First-principles data

clinopyroxene CaMnGe₂O₆
functional: r²SCAN
G: 47 GPa
Young's modulus E: 123 GPa

Ag2PbHgTe3S in Cm, (010) surface
functional: r²SCAN
remark: on (010), next to Ag and S
r²SCAN barrier height E_b for dissociative chemisorption of gaseous H₂: 1.22 eV
transition-state (TS) energy for H₂ splitting at the r2SCAN level: 1.22 eV

Ba₂PtGa in R3m
functional: optB86b-vdW
total magnetic moment per atom: 0.0 μ_B/atom

delafossite AgScO₂ in R3̄m, (112̄0) surface plane, against: GaN
functional: r²SCAN
E_vac − E_VBM (semilocal DFT): 4.97 eV
electron affinity at the semilocal level: 2.42 eV

CdPd₃O₄ in Pm3̄n, (211) surface plane
functional: r²SCAN
meta-GGA (r2SCAN) adsorption energy for *H: -1.03 eV
r2SCAN E_ad(CO): -1.745 eV
r2SCAN adsorption energy of H relative to that of CO: 0.72 eV

HgCd4Te5 in R3m, (11-20) surface
functional: r2SCAN+rVV10
specific surface energy: 0.3 J m-2

Pd₃In₇ in Im3̄m
functional: r²SCAN
atomic volume: 21 A^3/atom

CsTl₃Bi₂ in P6/mmm
functional: r2SCAN+rVV10
total magnetic moment per atom: 0.0 μ_B/atom

zinc-blende beryllium oxide
functional: r²SCAN
mass per unit volume: 3.02 g/cm^3
decomposition energy ΔE_d (compound minus competing phases): 7 meV atom⁻¹
atomization energy per atom: 6.27 eV per atom
observed: BeO (P63mc): density = 3 g/cm³ (fiber), cohesive energy = 1183.1 kJ/mol (298.15 K, enthalpy of atomisation at 298 K)

La₂SnTe in I4₁/amd, (001) surface plane
functional: r²SCAN
work function: 3.6 eV

GdTa₃O₉ in P2₁/m
functional: r²SCAN
G: 93 GPa
Young's modulus E: 230 GPa

Cr₂Rh₃ in I4/mmm, (105) surface plane
functional: r²SCAN
specific surface energy: 2.1 J m-2

Sc₆Al₂N in Fm3̄m
functional: r²SCAN
formation energy from the elements: -0.7 eV per atom

Cu₁₃Ge₂ in P1̄
functional: GGA-PBEsol
formation energy from the elements: 0.0 eV per atom

α-tetraphosphorus tetrasulfide
functional: HSE
theoretical E_g (direct): 2.94 eV

LaBi₃Te₆ in R3m
functional: G0W0 with spin-orbit coupling
theoretical bandgap energy: 0.3 eV

Ba6Ir in Pnma
functional: r²SCAN
remark: the magnetic order is undecided
maximum local magnetic moment: 0.05 μ_B
J_s: 0.02 T
spin polarization ratio at the Fermi energy (absolute value): 7 %

TaTeS in P2₁/m, (001) surface plane
functional: r2SCAN+rVV10
specific surface energy: 0.2 J m-2

MgZn₇Se₈ in F4̄3m, (110) surface plane
functional: the study of adsorption in HSE06+D4 (starting from r2SCAN's structures)
remark: on one of two sides that nearly tie
ΔE_ads(CO) at the HSE06-D4 level: -0.56 eV

AgAuTe₂Se₂ in P2/c
functional: r2SCAN+rVV10
atomic volume: 26 A^3/atom

YSc₃O₆ in P2₁/m, substitutional N impurity at the O site (NO)
functional: the study of a defect (r2SCAN, against HSE06's band edges)
E_form (mid-gap Fermi level, growth conditions favoring the defect): 1.80 eV

Sb₂TeS₅ in P2₁/m
functional: r2SCAN+rVV10
G: 7 GPa
Young's modulus E: 17 GPa

HfSnO₃ in Pbam
functional: HSE
static dielectric constant: 46

thorium digermanide in Cmmm, (041) surface plane
functional: r²SCAN
specific surface energy: 1.1 J m-2

K2NiF4-type Rb₂MgF₄ in I4/mmm
functional: r²SCAN
atomic volume: 16 A^3/atom

Nb7Mo in P-6m2
functional: r²SCAN
formation energy from the elements: 0.3 eV per atom

cubic tantalum carbide, (100) surface plane, slab: large
functional: BEEF-vdW, on RPBE's structures
E_ads(H) from BEEF-vdW: 0.11 eV

GdHI₂ in P6₃/mmc
functional: r2SCAN+rVV10
barrier height for layer gliding: 1.15 meV/Å^2
barrier height for layer gliding (at the higher-barrier gap where there are two): 1.15 meV/Å^2

Pt₃Cu₂ in I4/mmm, treated as non-magnetic
functional: r²SCAN
atomic volume: 14 A^3/atom

LuCoC₂ in Amm2, (100) surface plane
functional: r²SCAN
remark: on (100), next to Co and Lu
final-state energy for H₂ dissociation onto adjacent sites (r2SCAN): -0.66 eV

Sc₄CN in P2/m
functional: r²SCAN
bulk elastic modulus: 94 GPa

GdNi7O12 in Im-3
functional: r²SCAN
theoretical bandgap energy: 0.0 eV